According to DD-PBE0 on HSE06 geometries, N on O's site next to N on O's site in rutile GeO2 (P42/mnm) (charge +1, spin 1/2, about C1 symmetry, nucleus: Ge with 5 O at 1.86 to 1.94 Å and 1 N at 1.96 Å, 2.74 Å from the atom with the most spin) (remark: this charge is never the stable one) has a nuclear quadrupole coupling constant CQ of ⁷³Ge of 30.9 MHz and a N↑ − N↓ in the atom's Voronoi cell of 0.015 electrons.